Computed values

When orthorhombic Co1 Si2 Sm1 (Cmcm, orthorhombic) is calculated with r²SCAN, the formation energy from the elements is -0.7 eV per atom.